DFT results

| Compound | Symmetry | System | Theory | Remark | Result |
|---|---|---|---|---|---|
| UCoP2 | P4/nmm | - | DFT (PBEsol) | - | unit-cell parameter a 3.647 angstrom; volumetric mass density 9.871 g/cm^3; avg. NN distance rNN 2.467 angstrom; shortest U nearest-neighbour distance 2.796 angstrom; longest U bond length in the first coordination shell 3.008 angstrom |
| tetragonal Ti3Ag2 | I4/mmm | - | r2SCAN meta-GGA | - | mean density of states in a window of roughly ±0.2 eV centred on EF 0.987 states/eV per atom |
| orthorhombic Cd3SSeTe | Imm2 | - | BLYP+D3(BJ) | - | softest optical mode frequency at q = 0 (negative if unstable) 23.51 cm-1 |
| rhombohedral B2Al5P7 | R3m | at 6 GPa | HSE06 hybrid DFT | - | theoretical band gap 1.62 eV |
| monoclinic BiCrCl6 | C2 | - | DFT-LDA | - | me* 1.94 m_0 |
| hexagonal ZrTaAl | P63/mmc | - | PET-OMAD-S (machine-learned potential) | - | ΔEf -0.23 eV per atom |
| Y4Au3Sb | I4/mmm | - | r2SCAN meta-GGA | - | volume 24.1 Å^3/atom |
| PtCu5Ti4 | P3m1 | - | MACE-MPA-0 (machine-learned potential) | without LO-TO splitting | highest phonon wavenumber at q = 0 (without LO–TO splitting) 229 cm-1 |